Calculated properties

optB88-vdW predicts that ordered Al0.5Ga0.5P (space group P-4m2) has a ΔH_mix relative to GaP (F-43m) and AlP (F-43m) of 1.919 meV per atom.